DFT results

La3AgO6 (P2/m), interstitial La, in equilibrium with the phases into which the crystal would decompose by r²SCAN with HSE06 band edges (remark: further charges may be stable) -> formation energy (charge +3, Fermi level at VBM) -2.17 eV, formation energy (charge +2, Fermi level at VBM) -0.97 eV, formation energy (charge +1, Fermi level at VBM) 0.74 eV
Ti2La2SiO9 (C2/m), N_O center, Wyckoff site 4i, x = 0.47, y = 0, z = 0.81 by r²SCAN with HSE06 band edges -> unpaired-electron count n_unp at a net charge of +3 0.00, unpaired-electron count n_unp at a net charge of +2 1, unpaired-electron count n_unp at a net charge of +1 0.00, unpaired-electron count n_unp at a net charge of -1 0.00
TaON (C2/m), self-trapped hole polaron by r²SCAN -> polaron stabilization energy 0.16 eV, energy level above the valence band maximum 0.88 eV, lattice deformation energy 0.72 eV
low quartz (SiO2), (Hf_Si + K_i) complex by HSE06 (remark: the host may rearrange around Hf_Si–K_i(-1); the host may rearrange around K_i(-1)) -> pair binding energy (positive if bound) for Hf_Si (q = 0) + K_i (q = -1) -> (Hf_Si–K_i) (q = -1) 0.72 eV
Eu2AuGe3 (Fmmm), (001) surface, ending in half a plane of Eu over 2 Ge by r²SCAN -> electron work function 2.71 eV
Mo3InLiO8 (P3m1), N_O center, 3d position, fractional coordinates 0.5, 0.5, 0.32, optimal growth conditions for forming this defect by r²SCAN with HSE06 band edges -> defect formation energy E^f for a mid-gap Fermi level 1.15 eV
wolframite-type MoMgO4(001) slab, O-terminated, with O beneath by r²SCAN -> specific surface energy 0.97 J/m2
ZnS, As migration by the interstitial mechanism, zinc-blende, charge -1 by RPA+ on r²SCAN's orbitals (remark: this method missed its lab check) -> migration energy for three-dimensional diffusion 0.48 eV
Zr3Y4O12 (P-1), Cl_O center, 2i site at (0.41, 0.58, 0.18), under the growth conditions most favorable for the defect by r²SCAN with HSE06 band edges -> defect formation energy E^f for a mid-gap Fermi level 0.94 eV
MoVAlO7(100) slab (Pnma), O-terminated, with MoO2 beneath by r²SCAN -> calculated surface gap 2.08 eV
La6WO12 (R-3), N on O's site, site 18f at 0.04 0.86 0.89 by r²SCAN with HSE06 band edges -> (3+/2+) defect level above the top of the valence band 0.58 eV, (3+/2+) defect level below the bottom of the conduction band 3.99 eV
HgCd3Te4 (I-42m), self-trapped electron by r²SCAN+rVV10 (remark: no self-trapped carrier was found) -> polaron stabilization energy 0.00 eV